DFT results

Task: estimate the DFT-PBEsol result for the boron interstitial (B(i)) in hexagonal GaN (charge +3) (remark: from a small supercell, whose images affect the defect strongly).
Answer: distance between B and its 3 nearest N neighbours 1.51 Å and distance between B and its 3 nearest Ga neighbours 2.26 Å

Q: What does hybrid DFT (HSE06) give for the boron interstitial (B(i)) in wurtzite AlN (charge +3) (remark: from a small supercell, whose images affect the defect strongly)?
A: The distance between B and its 3 nearest N neighbours is 1.50 Å, the B–N bond-stretching stiffness for each of the 3 N atoms closest to B is 13.1 eV/Å², the distance between B and its 3 nearest Al neighbours is 2.18 Å and the B–Al bond-stretching stiffness for each of the 3 Al atoms closest to B is 8.6 eV/Å².